Computed values

Compound; Case; Functional; Remark; Piezoelectrically stiffened longitudinal sound velocity along the c axis [km s⁻¹]
wz-GaN with a cation-site Lu concentration of 16.7%; unstressed, disorder represented by a single Ga40Lu8N48 quasirandom cell; HSE06; not checked against measurements; 6.69
wz-GaN with a cation-site Sc concentration of 8.33%; (0001) film, -1% biaxial strain, one Ga44Sc4N48 SQS; LDA; not checked against measurements; 7.97
wz-Al0.75Sc0.25N with a cation-site La concentration of 16.7%; (0001) film, -3% biaxial strain, one Al28Sc12La8N48 SQS; r2SCAN+rVV10; not checked against measurements; 7.99
wz-GaN with a cation-site Y concentration of 16.7%; (0001) film, +2% biaxial strain, one Ga40Y8N48 SQS; PBEsol; not checked against measurements; 6.78
wz-AlN with a cation-site Sc concentration of 4.17%; unstressed, disorder represented by a single Al46Sc2N48 quasirandom cell; HSE06; -; 10.83
wurtzite AlN with Gd on 33.3% of the cation sites; (0001) film at 0% biaxial strain, one quasi-random Al32Gd16N48 cell; LDA; not checked against measurements; 6.82
wurtzite AlN co-doped with Ti on 8.33% of cation sites and C on 8.33% of anion sites; unstressed, disorder represented by a single Al44Ti4C4N44 quasirandom cell; r2SCAN+rVV10; -; 10.44
wurtzite AlN with B on 16.7% of the cation sites; (0001) film at +1% biaxial strain, one quasi-random Al40B8N48 cell; r²SCAN; not checked against measurements; 11.12
wurtzite AlN co-doped with Zn (8.33% of cation sites) and Zr (8.33% of cation sites); (0001) film, +2% biaxial strain, one Al40Zn4Zr4N48 SQS; LDA; not checked against measurements; 9.01
wz-GaN with a cation-site Nd concentration of 16.7%; unstressed, disorder represented by a single Ga40Nd8N48 quasirandom cell; PBEsol; not checked against measurements; 6.64
wurtzite AlN co-doped with Zn (8.33% of cation sites) and Si (8.33% of cation sites); (0001) film, +2% biaxial strain, one Al40Zn4Si4N48 SQS; PBEsol; not checked against measurements; 9.88
wz-GaN with a cation-site Y concentration of 33.3%; unstressed, disorder represented by a single Ga32Y16N48 quasirandom cell; HSE06; not checked against measurements; 6.55
wurtzite ZnO co-doped with Li (8.33% of cation sites) and Al (8.33% of cation sites); unstressed, disorder represented by a single Zn40Li4Al4O48 quasirandom cell; r2SCAN+rVV10; not checked against measurements; 6.33
wz-AlN with a cation-site Gd concentration of 8.33%; (0001) film, -2% biaxial strain, one Al44Gd4N48 SQS; PBEsol; not checked against measurements; 9.60
wz-GaN with a cation-site B concentration of 2.08%; unstressed, disorder represented by a single Ga47BN48 quasirandom cell; LDA; not checked against measurements; 8.19
wurtzite AlN with Ca on 8.33% of the cation sites and Hf on 8.33% of the cation sites; (0001) film at +1% biaxial strain, one quasi-random Al40Ca4Hf4N48 cell; r²SCAN; not checked against measurements; 8.73
wurtzite AlN co-doped with Ca (12.5% of cation sites) and Zr (12.5% of cation sites); unstressed, disorder represented by a single Al36Ca6Zr6N48 quasirandom cell; HSE06; -; 8.73
wz-ZnO with a cation-site Be concentration of 8.33%; (0001) film, +2% biaxial strain, one Zn44Be4O48 SQS; r²SCAN; not checked against measurements; 6.31
wurtzite-type Al0.75Sc0.25N containing Zr at 6.25% of cation sites and charge-balancing cation vacancies at 2.08% of cation sites; (0001) film, -1% biaxial strain, one Al32Sc12Zr3N48 SQS; r2SCAN+rVV10; not checked against measurements; 8.88
wurtzite GaN co-doped with Sr (12.5% of cation sites) and Sn (12.5% of cation sites); unstressed, disorder represented by a single Ga36Sr6Sn6N48 quasirandom cell; HSE06; not checked against measurements; 6.89
wurtzite AlN co-doped with Mg (33.3% of cation sites) and V (16.7% of cation sites); unstressed, disorder represented by a single Al24Mg16V8N48 quasirandom cell; HSE06; -; 8.42
wz-AlN with a cation-site Y concentration of 33.3%; (0001) film, +1% biaxial strain, one Al32Y16N48 SQS; PBEsol; not checked against measurements; 7.71
wurtzite AlN with Sc on 8.33% of the cation sites; (0001) film at -2% biaxial strain, one quasi-random Al44Sc4N48 cell; PBEsol; not checked against measurements; 10.61
wurtzite GaN co-doped with Li (4.17% of cation sites) and Zr (8.33% of cation sites); unstressed, disorder represented by a single Ga42Zr4Li2N48 quasirandom cell; r²SCAN; not checked against measurements; 7.57
wurtzite AlN co-doped with Be (25% of cation sites) and Sn (25% of cation sites); unstressed, disorder represented by a single Al24Be12Sn12N48 quasirandom cell; PBEsol; -; 8.48
wurtzite AlN with 50% Sc on the cation sublattice, the Sc atoms filling neighboring basal planes in turn; variable-cell relaxation to zero stress, Al24Sc24N48 supercell; HSE06; -; 8.69
GaN:As (wurtzite, 2.08% of anion sites substituted); variable-cell relaxation to zero stress, Ga48N47As supercell; r2SCAN+rVV10; not checked against measurements; 8.07
wz-AlN with a cation-site Gd concentration of 16.7%; (0001) film, +3% biaxial strain, one Al40Gd8N48 SQS; r2SCAN+rVV10; not checked against measurements; 8.23
wurtzite AlN with Mg on 4.17% of the cation sites and Zr on 4.17% of the cation sites; stress-free, one quasi-random Al44Mg2Zr2N48 cell; r2SCAN+rVV10; -; 10.49
wz-AlN with a cation-site B concentration of 8.33%; (0001) film, +1% biaxial strain, one Al44B4N48 SQS; r2SCAN+rVV10; not checked against measurements; 11.05
wurtzite Al0.75Sc0.25N co-doped with Mg (4.17% of cation sites) and Zr (4.17% of cation sites); unstressed, disorder represented by a single Al32Sc12Zr2Mg2N48 quasirandom cell; PBEsol; -; 8.54
wurtzite GaN co-doped with Ca (33.3% of cation sites) and Ta (16.7% of cation sites); unstressed, disorder represented by a single Ga24Ca16Ta8N48 quasirandom cell; r2SCAN+rVV10; not checked against measurements; 4.38